Simulation summary

Within DFT-r2SCAN, the (010) surface of Tb2AgSi3 (Fmmm) is found to have an E_surf of 1.3 J/m². Within DFT-PBEsol, the (001) surface of Hf2Ge (I4/mcm) is found to have an E_surf of 2.3 J/m². The (112) surface of TmPd6Bi (P4/mmm) was studied in DFT-r2SCAN, where its E_surf equals 1.3 J/m². Within DFT-r2SCAN, a (101)-oriented surface of Ga20InLa11O48 (F222, no. 22) is found to have an E_surf of 1.4 J/m². Within r2SCAN+rVV10, the (010) surface of BaMg(SeO3)2 (P21/c) is found to have an E_surf of 0.6 J/m². Within r2SCAN+rVV10, a (111)-oriented surface of Pd2SbSr2 (C2/c, no. 15) is found to have an E_surf of 1.0 J/m². Within r2SCAN+rVV10, a (210)-oriented surface of ordered Mg0.25Hg0.75Se (P-43m, no. 215) is found to have an E_surf of 0.4 J/m². Within r2SCAN+rVV10, the (0001) surface of Pb2CdBr6 (P-31m) is found to have an E_surf of 0.1 J/m². Within DFT-r2SCAN, a (11-26)-oriented surface of Co9Hf2Tb (R-3m, no. 166) is found to have an E_surf of 2.2 J/m². Within DFT-r2SCAN, the (11-22) surface of Y5Ga3 (P63/mcm) is found to have an E_surf of 1.1 J/m². A (001)-oriented surface of CdPt5Si (P4/mmm, no. 123) was studied in DFT-r2SCAN, where its E_surf equals 1.6 J/m². A (110)-oriented surface of GeTe4Tl2Zn (I-42m, no. 121) was studied in r2SCAN+rVV10 (remark: may be polar), where its E_surf equals 0.6 J/m². A (210)-oriented surface of wurtzite-derived N2SiZn was studied in r2SCAN+rVV10, where its E_surf equals 2.5 J/m². A (211)-oriented surface of CdPt7 (Fm-3m, no. 225) was studied in DFT-r2SCAN, where its E_surf equals 1.8 J/m². A (0001)-oriented surface of Bi2Pb2S6Sr3Te2 (P-3m1, no. 164) was studied in r2SCAN+rVV10, where its E_surf equals 0.1 J/m². Within DFT-r2SCAN, the (100) surface of YNiRh2B (P4/mmm) (no spin) is found to have an E_surf of 2.1 J/m². Within DFT-r2SCAN, a (001)-oriented surface of Al20Gd12O47S (P1, no. 1) is found to have an E_surf of 1.6 J/m². A (101)-oriented surface of B2Ce3N4 (Immm, no. 71) was studied in DFT-r2SCAN, where its E_surf equals 1.5 J/m². Within r2SCAN+rVV10, a (111)-oriented surface of BrI3 (P-1, no. 2) is found to have an E_surf of 0.2 J/m². A (10-14)-oriented surface of KS2Sc (R-3m, no. 166) was studied in DFT-r2SCAN, where its E_surf equals 0.4 J/m². A (130)-oriented surface of BaI6K4 (Cmcm, no. 63) was studied in r2SCAN+rVV10, where its E_surf equals 0.2 J/m². A (001)-oriented surface of As3PSn2Zn2 (C2, no. 5) was studied in DFT-r2SCAN, where its E_surf equals 0.7 J/m². Within DFT-r2SCAN, a (100)-oriented surface of gamma′-AlNi3 (Pm-3m, no. 221) is found to have an E_surf of 2.5 J/m². Within DFT-r2SCAN, the (100) surface of Ni3Ga (Pm-3m) is found to have an E_surf of 2.2 J/m².